Simulation summary

[r²SCAN] Mg4In2Ga (space group Cmcm): absorption of a small sphere in water (400 to 700 nm) = 7.4 μm²/μm³, absorption of a small sphere in water (700 to 1350 nm) = 2.6 μm²/μm³
[r²SCAN] Zr4GaC2 (space group Cmcm): bulk modulus = 159 GPa
[r2SCAN+rVV10 shifted to the HSE06 gap] Nb2NaPS10 (space group C2/c, monoclinic): calculated onset above band gap = 0.03 eV, onset of direct absorption at 10 per μm = 3.17 eV, direct absorption at 589 nm = 0.00 per μm, efficiency of an ideal solar cell 0.5 μm thick by direct absorption = 11.1 %
[r²SCAN] CuNi12Sb3 (space group P4/mmm, tetragonal): field gradient Vzz (Cu) = 1.66 ×10²¹ V/m², field gradient's asymmetry (Cu) = 0.00, quadrupole coupling size (Cu) = 8.85 MHz, highest NQR line (Cu) = 4.43 MHz